Computed values

DFT-r2SCAN gives MgHfIn2 (P4/mmm) a N(E<sub>F</sub>) of 0.32 per eV per atom.